Simulation summary

With ωB97M-V//ωB97X-D3(BJ), we obtain for an intermediate in the insertion reaction ZrCl4 + SiHCl → Zr(SiHCl2)Cl3 in the gas phase (singlet, with both the old and the new bonds, off the path) (remark: not checked against measurements) a ΔH(298 K) relative to separated reactants of -102.2 kJ mol⁻¹.

With rev-vdW-DF2, we obtain for the reaction SiH2Br2* → SiHBr2* + H* on W(110) (remark: not checked against measurements) a reaction energy at infinite separation of the adsorbed species of -0.31 eV.

With DD-RSH-CAM, we obtain for N on Se's site in orthorhombic Sb2Se3 (Pnma) (on the 4c site with 3 Sb neighbours at a mean 2.87 Å) a d_min(N–Se), q = +4 of 1.73 angstrom, a Δr(N) from the lattice site, q = +4 of 1.90 angstrom, a d_min(N–Se), q = +2 of 1.82 angstrom, a Δr(N) from the lattice site, q = +2 of 0.55 angstrom, a d_min(N–Sb), q = +1 of 2.04 angstrom and a Δr(N) from the lattice site, q = +1 of 1.03 angstrom.

Calculations on a Ga vacancy near the interface between Al2O3 and GaN(0001) (0.8 Å into the GaN from interface 1, the Ga face, (0001), of GaN against Al2O3) with HSE (remark: one site in one model; includes a wider rearrangement of the stack; this method missed its lab check) yield an ε(-2/-3) − E_VBM, GaN of 2.18 eV.

Calculations on the reaction Al(CH3CH(CH2)CH3)(acac)* → Al(CH3CH(CH2)CH3)* + acac* on Al-terminated Ni2Al3(10-11) (acac: acetylacetonate) with harmonic transition-state theory on RPBE//rev-vdW-DF2 yield a lg(k_fwd/s⁻¹) at 200 °C of 4.6, a lg(k_fwd/s⁻¹) at 300 °C of 6.3, a lg(k_fwd/s⁻¹) at 400 °C of 7.4 and a log10(k_rev/s⁻¹) at 300 °C, per site at unit coverages of 4.8.

With RPBE//rev-vdW-DF2, we obtain for the elementary step SiI4* → SiI3* + I* at the Co/Si-terminated (110) surface of CoSi2 a transition-state energy relative to the gas-phase reactant of 0.22 eV.

With r2SCAN ΔSCF on r2SCAN+rVV10 geometries, we obtain for a C atom (in C3H10AlN2O; bonded to 3 H and C; one of 2 alike) of the adsorbed product of the step N-AlMe(OiPr)* + N2H4 → N-Al(OiPr)(NHNH2)* + CH4 (earlier: AlMe2(OiPr) monomer binds at N-H and loses Me as CH4) on AlN(10-10) fully covered with Al-NH2 and N-H groups (one NH2 per top Al, one H per top N) (coverage 1.08 per nm²) (remark: its lab check passed, but had no case like this; the product may have lower forms) a BE(C 1s) relative to E_vac of the surface prior to adsorption (single-line experimental calibration) of 289.33 eV.

Calculations on the etch step *InF3 + *O + HF(g) + H2O(g) → *InF3-F + *O-H + H2O(g) (HF splitting its H-F bond over InF3 and O, with H2O as the proton's relay) on fluorinated bixbyite In2O3(111) (F: 10.1 nm⁻²) (at a site with one In that starts bonded to O at 2.09, O at 2.17, O at 2.29, F at 2.11, F at 2.16 and F at 2.24 Å, 1.78 nm² cell) with HSE06-D3(BJ)//r2SCAN+rVV10 (remark: not checked against measurements; a higher saddle may lie on the way; a lower path may exist; a surface atom is also pulled from its site; the surface has many forms, and lower ones may exist) yield an activation energy from the adsorbed state of 1.57 eV, an E(TS) − E(separated reactants) of -0.32 eV, a reverse activation energy relative to the adsorbed products of 0.87 eV and a max(E_later − E_earlier) over all pairs of states on the reaction pathway, desorption included of 1.64 eV.

With r²SCAN, we obtain for S migration by the interstitial mechanism in Mo2C (Pbcn) (at rest S takes a site of C and pushes that atom out, at the highest saddle for diffusion along [001], S next to 5 Mo and 2 C, host Mo displaced off the lattice sites) (remark: rough, from a coarse k-mesh) a relaxation volume of 15.2 Å³.

With transition-state theory on r2SCAN+rVV10, we obtain for one Ge atom adsorbed on the bare (0001) surface of α-Al2O3 (remark: this method missed its lab check on barriers) a single-path hopping rate in the most favourable direction at 25 °C of 150000 s⁻¹, a single-path hopping rate in the most favourable direction at 100 °C of 4.1e+06 s⁻¹, a single-path hopping rate in the most favourable direction at 250 °C of 1.8e+08 s⁻¹ and a single-path hopping rate in the most favourable direction at 400 °C of 1.4e+09 s⁻¹.

With TASK on r2SCAN geometries, we obtain for GaAlAs2 (P-4m2) with a substitutional C concentration of 3.4×10²⁰/cm³ (1.56% of As lattice sites) (ordered alloy, periodic array of neutral dopants, at the undoped r2SCAN lattice, no spin-orbit coupling) (remark: not checked against measurements) a height of the valence-band maximum (VBM) above the Fermi energy of 0.120 eV and a depth of E_F below the CB edge of 2.089 eV.

With HSE06 ΔSCF on r2SCAN+rVV10 geometries, we obtain for a Mo atom (bonded to O and 4 Cl) of intact adsorbed MoOCl4 on (2×1)-reconstructed Si(100) surface with each dimer atom capped by one H (coverage 0.85 per nm²) (remark: its lab check passed, but had no case like this; partly dissociated, with a bond stretched by over 18%; its calibration, in a metal, may not carry over; at best metastable, as a reacted form is lower; a bond of the surface opens; less sure, as electrons probably drifted into a level that the hole pulls down; about the mean of a spin-split line; functionals disagree widely; less sure for a transition metal in a compound) a BE(Mo 3d5/2) relative to E_vac of the surface prior to adsorption (single-line experimental calibration) of 235.79 eV.

With r2SCAN ΔSCF on r2SCAN+rVV10 geometries, we obtain for a surface Mo atom (bonded to 10 Mo, and to Br of the adsorbate; level with the adsorbate-free surface's top heavy atom; one of 6 alike) beside intact adsorbed TiBr4 on clean Mo(110) (coverage 0.89 per nm²) (remark: its lab check passed, but had no case like this; partly dissociated, with a bond stretched by over 18%; at best metastable, as a reacted form is lower) a Mo 3d5/2 core-level binding energy (CLBE, Fermi-level reference, aligned to one measured peak) of 227.69 eV, a XPS chemical shift of Mo 3d5/2 from the substrate component of -0.21 eV, a Mo 3d5/2 CLS in the initial-state approximation, relative to the substrate peak of -0.05 eV and a final-state component of the Mo 3d5/2 CLS (referenced to the substrate line) of -0.16 eV.

With HSE06 on r2SCAN geometries, we obtain for an O atom (bonded to 3 In and 1 Zn at 2.04 to 2.28 Å) in amorphous InZnO_x (In/Zn = 1/1) (defect-free, quenched sample 7) (remark: such values missed their lab check; a learned potential made the glass) an oxygen-17 quadrupolar coupling C_Q of 2.28 MHz.

Calculations on the band of the skeletal bend at N bonded to two C, Ru and Ta (mixed with the skeletal bend at Ta bonded to four N and three Ru; the lower in wavenumber of 2 such; 3 modes per cell) at the reacting site after the step Ta(NMe2)5 → Ta(NMe2)4* + NMe2* on clean Ru(0001) (1.0 nm² cell) with r2SCAN+rVV10 (remark: such values missed their lab check in r2SCAN+rVV10; the product may have lower forms) yield a harmonic freq. (intensity-weighted avg.) of 476 1/cm and a harmonic wavenumber ν̃ of the deuterated analogue (D instead of H) of 424 1/cm.

With r²SCAN, we obtain for an O atom (bonded to 4 Zn; 3.33 Å from the defect) at an O vacancy with one H 3.9 Å away (charge -1; as H on metal; the missing O was bonded to 4 Zn; the metals nearest to the vacant site are Zn at 1.6 Å, Zn at 1.8 Å, Zn at 1.9 Å, Zn at 2.1 Å and Zn at 2.9 Å) in amorphous GaZnO_x (Ga/Zn = 1/2) (remark: such values missed their lab check; a learned potential made the glass; it may ionize in a larger cell; metals trap two of the electrons, and in HSE06 such forms are almost never as stable as charge +1) an oxygen-17 quadrupolar coupling C_Q of 1.79 MHz and an electric field gradient asymmetry parameter of 0.20.

Calculations on [Mo(C2H4NO2)(OH)3(H2O)] (solvent: water) (distorted octahedral, triplet, ligand bound by 1 amine N and 1 carboxyl O; ligand, in any protonation state: glycinate) with B3LYP-D4/C-PCM with no outer waters yield a maximum harmonic frequency ω_max of 3808 1/cm.

Calculations on the aqueous [Mo(C2H3O2)(H2O)5]²⁺ ion (octahedral, quartet, ligand bound by 1 carboxyl O; ligand, in any protonation state: acetate) with B3LYP-D4/C-PCM with no outer waters yield a Mo–O(carboxyl) distance of 2.056 angstrom, a shortest molybdenum–water bond length of 2.124 angstrom and a max. molybdenum–water bond length r(Mo–O_w) of 2.172 angstrom.

With r2SCAN+rVV10//rev-vdW-DF2, we obtain for HCHO adsorbed on the Al/Ru-terminated RuAl(110) surface (remark: the same calculation in rev-vdW-DF2 missed its lab check; the slab's lower magnetic state isn't used) an adsorption energy, with more negative values meaning stronger binding of -1.99 eV and a formation energy referenced to gas-phase CH4, H2O and H2 of 0.62 eV.

Calculations on HfO2 in the tetragonal P42/nmc phase with 6.25% yttrium and 6.25% phosphorus substitution on the cation sublattice (stress-free, one quasi-random Hf28Y2P2O64 cell) with r²SCAN (remark: not checked against measurements; the tetragonal cell is distorted, and is tetragonal only on average) yield a one third of the trace of the optical dielectric tensor of 4.54.

With r2SCAN+rVV10//rev-vdW-DF2, we obtain for the AlCl2–Br bond-breaking step AlBrCl2* → AlCl2* + Br* on Al-terminated D023-ZrAl3(110) (remark: this method puts whole depositions too far uphill) a reaction energy at infinite separation of the adsorbed species of -0.04 eV.

With HISS, we obtain for oxygen vacancy near the Al2O3/Si(001) interface (6.7 Å into the amorphous Al2O3 from interface 2, the lower (001) face of Si against Al2O3, at a site bonded to 3 Al, Fermi level at the VBM of Si, against O2 molecules) (remark: one site in one model; not checked against measurements) a formation energy, charge state +1 of 5.55 eV and a formation energy, charge state 0 of 6.75 eV.

With RPBE, we obtain for an O interstitial paired with an Al monovacancy in Al3Lu (Pm-3m) (in a hole beside the vacant site) (remark: not checked against measurements) a formation energy above that of the most favorable O site, at the Al-rich extreme where the formation energy of a native defect falls to zero of 1.51 eV, a formation energy above that of the most favorable O site, at the Lu-rich extreme where the formation energy of a native defect falls to zero of 0.48 eV and an E_f − E_f,min for O sites at mid-range chemical potentials of 0.90 eV.

With r2SCAN+rVV10, we obtain for HfO2 in the tetragonal P42/nmc phase with 3.12% calcium and 3.12% molybdenum substitution on the cation sublattice (stress-free, one quasi-random Hf30CaMoO64 cell) (remark: this method missed its lab check; linear only in small fields) a ⟨ε^S⟩, static relative permittivity of 45.2, a smallest principal component of the clamped static dielectric tensor of 19.9, an intermediate principal component of the static permittivity tensor (clamped) of 55.1 and a maximum principal value of the clamped static dielectric tensor (constant strain) of 60.5.

Calculations on the reaction CCHCHCHCC* + O* → CCCHCHCC* + OH* on Rh(100) with harmonic transition-state theory on rev-vdW-DF2 (remark: this method missed its lab check on barriers) yield a common logarithm of the rate constant of the forward reaction in s⁻¹ per site, at 200 °C and unit coverages of -1.8, a common logarithm of the rate constant of the forward reaction in s⁻¹ per site, at 300 °C and unit coverages of 0.8, a common logarithm of the rate constant of the forward reaction in s⁻¹ per site, at 400 °C and unit coverages of 2.6 and a log10(k_rev/s⁻¹) at 300 °C, per site at unit coverages of -0.4.

Calculations on a Zn atom (bonded to 4 O; 3.22 Å from the defect) at an O vacancy (charge +2; the missing O was bonded to 3 In and 1 Zn; nearest metals In at 2.2 Å, Zn at 2.2 Å, In at 2.5 Å, In at 2.5 Å and Zn at 3.2 Å) in amorphous InZnO_x (In/Zn = 1/2) with LAK on r2SCAN geometries (remark: such values missed their lab check; a learned potential made the glass; includes a lasting rearrangement of the glass) yield a ⁶⁷Zn C_Q of 25.1 MHz.

With r2SCAN+rVV10, we obtain for one Ne atom in amorphous HfAl2O5 (at one cell's bottleneck, in a ring of 4 Al, 1 Hf and 5 O atoms, centred 1.87 Å from the nearest atom of the undisturbed glass, closest contact Ne to O 2.19 Å, at the transition state) (remark: a learned potential made the glass; the top is approximate, as no saddle converged) an atoms-in-molecules (AIM) charge on neon of -0.07 e, a max. glass-atom displacement of 0.35 angstrom and a strain energy of the glass network of 0.50 eV.

Calculations on a Si-for-Zr substitution paired with an Y-for-Zr substitution in baddeleyite (ZrO2) (charge 0, spin 1/2, about C1 symmetry, nucleus: O with 3 Zr at 2.12 to 2.27 Å and 1 O at 2.18 Å, with the most spin) with r2SCAN on HSE06 geometries (remark: a lower, rearranged state exists; in a test radical the isotropic part was over 25% off the all-electron value) yield a Fermi contact hyperfine coupling a_iso of ¹⁷O of -71.9 MHz and a ¹⁷O anisotropic HFCC A_aniso (A∥ = A_iso + 2A_aniso) of -92.3 MHz.

With rev-vdW-DF2//r2SCAN+rVV10, we obtain for the reaction I* + H* → HI(g) (recombinative desorption) at facing atoms of two dimer rows (Ge-I and Sn-H) on Ge(001) 2×1 surface without co-adsorbates (2.56 nm² cell) (remark: not checked against measurements) an overall reaction energy, products separated of 1.29 eV.

With r²SCAN, we obtain for an O atom (bonded to 3 Ga at 1.85 to 1.97 Å) (the lower in coupling of 2 such) in amorphous GaZnO_x (Ga/Zn = 2/1) (defect-free, quenched sample 3) (remark: such values missed their lab check; a learned potential made the glass) an oxygen-17 quadrupolar coupling C_Q of 4.33 MHz and an electric field gradient asymmetry parameter of 0.05.

Calculations on a wurtzite AlN(0001) thin film sandwiched between CoAl(110) electrodes under short-circuit conditions (8 cation planes thick, CsCl-type CoAl strained to fit the film, abrupt single-domain model, polarized from bottom to top, with one N vacancy in the outermost layer at the top interface, one per 42 Å², neutral cell) with LDA on r2SCAN+rVV10 geometries (remark: not checked against measurements; an energy is sensitive to spin; includes a slide or shear of the stack) yield an energy of vacancy formation (uncorrected, N2 reservoir at 0 K) of 3.55 eV.

Calculations on interstitial Si near the interface of HfO2/SiO2 on Si(001) (1.3 Å into the amorphous HfO2 from interface 2, the first interface of SiO2 with HfO2, bonded to 1 Hf + 3 O at charge +2, bonded to 3 O + 1 Si at charge 0) with HSE (remark: one site in one model; shallow levels aren't counted; includes a wider rearrangement of the stack; its depth differs with its charge) yield a ground-state charge state in the p-type limit (E_F at the Si VBM) of 2 e and a q(E_F = E_C), Si of 1 e.